Crystal & System & Functional & Remark & Result \\
\hline
supported Mg5 cluster on low-cristobalite SiO$_2$(101) covered with OSiMe3 at 2.4 groups/nm² and OH at 2.4 groups/nm² & lowest form found, unreacted with the surface & DFT-PBEsol & the same calculation in r2SCAN+rVV10 missed its lab check; may include a change of the surface itself; an atom lies within the surface; rests on an intact structure that is metastable against reacting with the surface & energy per atom relative to the bulk metal 1.20 eV; binding energy per atom against free atoms (positive if bound) 0.52 eV; energy to split into adsorbed clusters of 3 and 2 atoms 1.14 eV \\
clean α-MoO$_3$(010) surface with an adsorbed Co_6 cluster & lowest form found, unreacted with the surface & rev-vdW-DF2 & the same calculation in r2SCAN+rVV10 missed its lab check; may include a change of the surface itself; an atom lies within the surface & energy per atom relative to the bulk metal 1.24 eV; binding energy per atom against free atoms (positive if bound) 3.93 eV; energy to split into adsorbed clusters of 4 and 2 atoms -0.52 eV; energy to split into adsorbed clusters of 3 and 3 atoms -0.46 eV \\
supported Re_5 cluster on a single layer of MoS$_2$ & lowest form found, unreacted with the surface & DFT-PBEsol & the same calculation in r2SCAN+rVV10 missed its lab check; the program warned about an electronic state & energy per atom relative to the bulk metal 3.27 eV; binding energy per atom against free atoms (positive if bound) 5.52 eV \\
a 6-atom Pd cluster on bare cubic TaN(100), distorted & lowest form found, unreacted with the surface & r²SCAN+rVV10 & this method missed its lab check; rests on an intact structure that is metastable against reacting with the surface; the slab's magnetism may be an artefact; this method wrongly makes the bulk metal magnetic; a cluster changed between flat and heaped in this method; a soft, vacancy-free slab, unlike the real crystal & energy per atom relative to the bulk metal 0.43 eV \\
Fe4 cluster adsorbed on clean GaN(10$\bar{1}$0) & lowest form found, unreacted with the surface & DFT-PBEsol & the same calculation in r2SCAN+rVV10 missed its lab check; rests on an intact structure that is metastable against reacting with the surface; the flat form isn't level & energy per atom relative to the bulk metal 1.68 eV; binding energy per atom against free atoms (positive if bound) 3.98 eV; energy to split into adsorbed clusters of 2 and 2 atoms 1.07 eV \\
6-atom molybdenum nucleus on the clean monoclinic WO$_3$(001) surface & lowest form found, unreacted with the surface & rev-vdW-DF2 & the same calculation in r2SCAN+rVV10 missed its lab check; an atom lies within the surface & energy per atom relative to the bulk metal 1.65 eV; binding energy per atom against free atoms (positive if bound) 5.11 eV; energy to split into adsorbed clusters of 4 and 2 atoms 0.38 eV \\
6-atom Pd cluster on the Rh(111) surface & lowest form found, unreacted with the surface & r²SCAN+rVV10 & this method missed its lab check; a larger cell may hold a lower, longer shape; the program warned about an electronic state; the slab's magnetism may be an artefact; this method wrongly makes the bulk metal magnetic & energy per atom relative to the bulk metal 0.28 eV \\
Zn6 adsorbed on single-layer 1T-SnS$_2$ & lowest form found, unreacted with the surface & r²SCAN+rVV10 & this method missed its lab check; the flat form isn't level & energy per atom relative to the bulk metal 0.75 eV; binding energy per atom against free atoms (positive if bound) 0.93 eV; energy to split into adsorbed clusters of 4 and 2 atoms 0.48 eV; energy to split into adsorbed clusters of 3 and 3 atoms 0.61 eV \\
a 2-atom Mg cluster on bare monoclinic HfO2(-111) & lowest form found, unreacted with the surface & rev-vdW-DF2 & the same calculation in r2SCAN+rVV10 missed its lab check & energy per atom relative to the bulk metal 0.65 eV; binding energy per atom against free atoms (positive if bound) 0.72 eV \\
a 4-atom Nb cluster on bare Si(100), with buckled dimers (p(2×2)) & lowest form found, unreacted with the surface & r²SCAN+rVV10 & this method missed its lab check; an atom lies within the surface; the flat form isn't level & energy per atom relative to the bulk metal 0.58 eV; binding energy per atom against free atoms (positive if bound) 6.18 eV \\
Pt3 cluster adsorbed on clean InP(110) & lowest form found, including any reaction with the surface & rev-vdW-DF2 & the same calculation in r2SCAN+rVV10 missed its lab check; may include a change of the surface itself; an atom lies within the surface; it reacts with the surface, and a lower structure may well be missing & energy per atom relative to the bulk metal -0.26 eV \\
a 5-atom Nb cluster on monolayer WS2 & lowest form found, unreacted with the surface & DFT-PBEsol & the same calculation in r2SCAN+rVV10 missed its lab check & energy per atom relative to the bulk metal 2.46 eV; energy to split into adsorbed clusters of 3 and 2 atoms 3.60 eV \\
a 3-atom Pd cluster on Mo(110), with half a layer of O in threefold hollows (2×1) & lowest form found, including any reaction with the surface & RPBE & the same calculation in r2SCAN+rVV10 missed its lab check; it reacts with the surface, and a lower structure may well be missing; this method wrongly makes the bulk metal magnetic & energy per atom relative to the bulk metal 0.01 eV \\
6-atom Pd cluster on the Al(111) surface & lowest form found, unreacted with the surface & RPBE & the same calculation in r2SCAN+rVV10 missed its lab check; a larger cell may hold a lower, longer shape; rests on an intact structure that is metastable against reacting with the surface; this method wrongly makes the bulk metal magnetic & energy per atom relative to the bulk metal -0.71 eV \\
Pd_5 adsorbed on pristine CoSi$_2$(111) with an outermost Si-Co-Si trilayer & lowest form found, unreacted with the surface & r²SCAN+rVV10 & this method missed its lab check; a larger cell may hold a lower, longer shape; this method wrongly makes the bulk metal magnetic & energy per atom relative to the bulk metal -0.57 eV \\